{"compound": "LiCa₂RuO₆", "space_group": "#87", "method": "r2SCAN+D3(BJ)-ATM", "near-Fermi-level density of states (DOS, window half-width ≈ 0.2 eV) [states/eV per atom]": 0.317, "DOS spin polarization near EF [%]": 98.44, "max. atomic spin moment ms [μB]": 0.627}
{"compound": "SnSTe", "space_group": "P21/m", "method": "HSE06 hybrid DFT", "near-Fermi-level density of states (DOS, window half-width ≈ 0.2 eV) [states/eV per atom]": 0.105}